Calculated properties

Formula, Symmetry, Case, Functional, Remark, Result
perovskite-phase BaTiO3 with Ca occupying 6 of the Ba sites in 8 formula units, -, "one quasirandom arrangement, vanishing stress tensor, sp. gr. P42mc", DD-PBE0 on r2SCAN+rVV10 geometries, not checked against measurements, calculated VBM–CBM gap 3.7 eV
S substituting for Ru at the Σ9 (221)[1-10] symmetric tilt grain boundary in CsCl-type RuAl, -, "Ru-site substitution at the site of greatest compression, GB area per solute 0.80 nm²", DFT-r2SCAN, not checked against measurements; the solute relaxes over 1 Å off that site, "solute segregation energy, referenced to a substitutional site in bulk RuAl (negative values favour segregation) -1.41 eV"
orthorhombic NiSi, "Pnma, No. 62", "freestanding 0.84-nm-thick (001)-oriented thin film, 12-atomic-layer slab, Si-terminated on both sides, unrelaxed spacing of 0.59 Å to the subsurface Ni layer, ordered H adlayer (5.9 atoms/nm²) on the top surface, T = 300 K, transport along [010], projected onto atomic spheres", DFT-r2SCAN, -, proportion of the total ballistic conductance G_bal in atomic plane 12 from the top (a plane of silicon) 5.3 %
"BH3 adsorbed on fluorinated monoclinic HfO2(-111), with 18.3 F per nm²", -, "coverage 0.76 per nm², intact", rev-vdW-DF2//r2SCAN+rVV10, "not checked against measurements; the surface is metastable, as it has a lower form", E_ads (vs. ½ B2H6) 0.35 eV
orthorhombic RhSi, "Pnma, No. 62", nitrogen displaced off-center from the rhodium lattice site, LAK + defect scattering theory, "not checked against measurements; only the initial slope, as a whole at.% may add far less; may depend on the cell's size", isotropic average of the dilute-limit defect resistivity per at.% 225 μΩ cm per at.%
polar orthorhombic (Pca21) ZrO2 with Y on 12.5% of the cation sites and Ta on 12.5% of the cation sites, -, "σ = 0, Zr24Y4Ta4O64 SQS (one configuration), homogeneous P reversal through P4_2/nmc", HSE06 on r2SCAN+rVV10 geometries, -, calculated VBM–CBM gap (at the transition state) 5.3 eV
the aqueous cleavage of the Ge-O bond of GeH(GeH3)2-OH (a cluster model of germanium) by HCl, -, "3 further explicit waters, etchant at 1 mol/L, its parts already together, associative path", B3LYP-D4/C-PCM, this method missed its lab check, Gibbs energy change at 25 °C on going from the structure at the foot of the ωB97M-V barrier to the one at its top 24.3 kJ/mol
bare Cu(111), -, "C atom (in CO; bonded to O, and to 3 Cu of the surface) of the adsorbed product of the step Mo(CO)6 → Mo(CO)5* + CO*, coverage 1.14 per nm²", PBEsol ΔSCF on r2SCAN+rVV10 geometries, "its lab check passed, but had no case like this; the product may have lower forms", BE(C 1s) relative to the Fermi edge with single-line experimental calibration 285.75 eV
alpha-quartz SiO2, -, "defect pair of Sn on the Si site and Mg on the Si site (SnSi–MgSi), total magnetic moment 0 μB for q = 0 and 1 μB for q = -1", DFT-HSE06, it has rearranged away from the named sites; a lower electronic state was found; one vibration describes it poorly; such values missed their lab check, "Huang-Rhys parameter for charge state 0, from the relaxed geometry of charge state -1 110; effective phonon energy at charge 0, 0/-1 configuration coordinate 27 meV; Huang-Rhys parameter for charge state -1, from the relaxed geometry of charge state 0 180; effective phonon energy at charge -1, 0/-1 configuration coordinate 19 meV; FWHM at 0 K of the luminescence from electron capture by a centre of charge 0 0.53 eV"
amorphous InGaZnO4, -, "O atom (bonded to 1 In and 3 Ga; 2.63 Å from the defect) at an O vacancy holding two H (charge +2; as one H on metal and a hydroxyl; the missing O was bonded to 2 In, 1 Ga and 1 Zn; nearest metals In at 2.0 Å, Zn at 2.1 Å, Ga at 2.3 Å, In at 2.8 Å and Zn at 3.2 Å)", LAK on r2SCAN geometries, such values missed their lab check; a learned potential made the glass, ¹⁷O QCC (C_Q) -2.73 MHz
am-Al2O3 with a surface F concentration of 7.2 at./nm², -, "surface F atom (bonded to 2 Al; 2.4 Å below the adsorbate-free surface's top heavy atom) beside reacted BCl3 (split into BCl2 (on O) and Cl (on Al)), coverage = 0.90/nm2", r2SCAN+rVV10, "one small patch, and a learned potential made the glass; the surface is metastable, as it has a lower form; other products may be lower", min. F-Al bond distance 1.78 angstrom; distance from F to its farthest bonded Al neighbor 1.92 angstrom
bare Ru(0001), -, "reaction RuCpEt(CO)2 → C9H9O2Ru* + H* (by C-H scission; RuCpEt(CO)2 = dicarbonyl(cyclopentadienyl)(ethyl)ruthenium) at a full inhibitor layer of (dimethylamino)trimethylsilane (bound by SiMe3(NMe2) → SiC5H14N* + ½ H2; 1.9 per nm²), 1.57 nm² cell, gas at 10 Pa", transition-state theory on r2SCAN+rVV10, "not checked against measurements; an unconfirmed saddle; the inhibitors move aside, over an unknown barrier; with estimated vibrations", log10 of the attempt frequency for reaction from the adsorbed state in s⁻¹ at 250 °C 11.0; log10[k(250 °C)/s⁻¹] for the adsorbed precursor state reacting 4.8